Simulation summary

Sn on Zn's site with added H near the interface of amorphous Al2O3 on amorphous InGaZn4O7, 2.3 Å into the amorphous InGaZn4O7 from interface 1 by r2SCAN (remark: one site in one model; one charge is only metastable; the glass itself may hold the carrier; the same calculation in HSE06 missed its lab check) → (+3/+1) charge transition level above the a-InGaZn4O7 VBM 1.71 eV
O vacancy near the amorphous HfO2/amorphous InGaZn4O7 interface, 2.7 Å into the a-InGaZn4O7 from interface 1 by HISS (remark: one site in one model; a metastable level in HSE06; the glass itself may hold the carrier; the same calculation in HSE06 missed its lab check) → (+1/0) charge transition level above the a-InGaZn4O7 VBM 2.77 eV